First-principles data

According to PBEsol, Ta<sub>3</sub>V<sub>3</sub>RhNi in R3 has a density of states within about 0.4 eV of the Fermi energy of 1.002 states/eV per atom, a G<sub>VRH</sub> of 102.0 GPa, an E<sub>Hill</sub> of 265.8 GPa, a highest Γ-point phonon frequency of the simulation cell of 343.3 1/cm, an E<sub>mix</sub> (ref. V<sub>6</sub>RhNi and Ta<sub>6</sub>RhNi, both Pm-3) of 20.55 meV/atom and a VRH Poisson's ratio of 0.303.
According to LAK, FrAuSe in Cmcm (remark: doubtful: it includes the strain energy of another functional's geometry) has a formation energy per atom of -0.93 eV atom⁻¹.
According to HISS, a Nb substitutional on Hf (14-fold site) in Hf<sub>5</sub>Fe<sub>2</sub>Au in I4/mcm (1 out of 20) has a density of states within about 0.4 eV of the Fermi energy of 0.523 states/eV per atom.
According to HSE06, a sheet of AuTlBr4 in C2/m (1 layer) has an electron affinity (EA) of 5.37 eV.
According to r2SCAN, Nb<sub>5</sub>WPtAl in Pmm2 has a volume per atom of 17.0 Å³ per atom.
According to MACE-MPA-0 (machine-learned potential), Au substituting for Cu (site 1 of 3) in Ca3Cu4 in R-3 (1 in 16) has a ΔE<sub>sub</sub> of -1.31 eV.
At the SOGGA level, the ScAu<sub>2</sub>AgGa<sub>2</sub>(11-20) surface in P-3m1 (film 4.4 angstroms in thickness) shows a theoretical band gap of 0.00 eV.
At the r2SCAN level, a neutral Zr vacancy (14-fold site) in Zr2In in P63/mmc (36-atom cell, Zr-rich) shows an E<sub>f</sub> of 1.74 eV.
At the r2SCAN level, the NiPt(001) surface in I4<sub>1</sub>/amd (film 9.5 angstroms in thickness) shows a magnetic moment of 0.69 μB/atom.
At the r2SCAN level, the MgCu<sub>5</sub>(100) surface in C2/m (film 11.6 angstroms in thickness) shows an E<sub>surf</sub> of 1.77 J m⁻².
According to r2SCAN, a Br substitutional on Te in Cd<sub>7</sub>S<sub>3</sub>Se<sub>2</sub>Te<sub>2</sub> in Imm2 (1 out of 4) has an a of 4.342 Å, a b-axis lattice constant of 30.61 Å, a lattice parameter c of 6.141 Å, an average nearest-neighbor distance at the 4-coordinate dopant site of 2.916 Å and a ΔV<sub>atom</sub>/V<sub>atom</sub> of 0.795 %.
According to HSE06, an In substitutional on Zn in MgSc<sub>4</sub>ZnO<sub>8</sub> in R3m (1 out of 4) has a theoretical widest DOS gap near the Fermi level E<sub>F</sub> of 3.911 eV, a theoretical occupied-unoccupied gap of 0.849 eV, a total magnetic moment per cell of 1 μ_B and a maximum local spin moment of 0.178 μ_B.
According to PBEsol+SOC, the MnPtGe(11-20) surface in P-6m2 (film 4.2 angstroms in thickness) has a work function of 4.72 eV.
At the PET-OMAD-S (machine-learned potential) level, BaSiSe3 in C2/m shows a formation energy per atom of -1.13 eV atom⁻¹.
At the optB88-vdW level, Cs<sub>2</sub>CaI<sub>2</sub>Cl<sub>2</sub> in I4/mmm (remark: doubtful: it includes the strain energy of another functional's geometry) shows an E<sub>mix</sub> (ref. Cs<sub>2</sub>CaI<sub>4</sub> and Cs<sub>2</sub>CaCl<sub>4</sub>, both I4/mmm) of 88.63 meV/atom.
According to WC, Ca substituting for Ta in M'-YTaO4 in P2/c (1 in 4) (remark: doubtful: it includes the strain energy of another functional's geometry) has a ΔE<sub>sub</sub> of 7.81 eV.
According to N12-SX, Cd<sub>3</sub>ZnS<sub>2</sub>Te<sub>2</sub> in P3m1 has an electron effective mass m* of 0.16 m0.
At the HSE06 level, a neutral Si-site vacancy (site 8 of 10) in GeSi<sub>13</sub>C<sub>2</sub> in Cm (supercell size: 32 atoms, reference: pure elements) (remark: doubtful: it includes the strain energy of another functional's geometry) shows an E<sub>f</sub> of 2.07 eV.
At the PBEsol+D3 level, ZnInNO in Pmc2<sub>1</sub> (remark: doubtful: it includes the strain energy of another functional's geometry) shows a formation energy per atom of -0.75 eV atom⁻¹.
According to BLYP, AgCuGa<sub>2</sub>Se<sub>4</sub> in I-4 (remark: doubtful: it includes the strain energy of another functional's geometry) has a formation energy per atom of -0.47 eV atom⁻¹.
According to optB88-vdW, a two-dimensional crystal of SnGeIn<sub>4</sub>Te<sub>8</sub> in C2/m (2 ML) has an electron affinity (EA) of 5.04 eV.
According to PBEsol, Zr substituting for Nb in Hf2NbSb in P4/mmm (1 in 8) has a ΔE<sub>sub</sub> of -0.06 eV.
Experimentally, InAs0.4Sb0.6 (alloy, F-43m) has an optical gap of 0.1 eV (298 K, approximate composition of gap minimum; may be raised by Moss-Burstein shift, optical absorption). At the HISS level, In<sub>5</sub>As<sub>2</sub>Sb<sub>3</sub> in R-3m shows a theoretical band gap of 0.00 eV.
According to N12, Ti<sub>4</sub>InBiN<sub>2</sub> in P-6m2 has a density of states within about 0.2 eV of the Fermi energy of 0.682 states/eV per atom.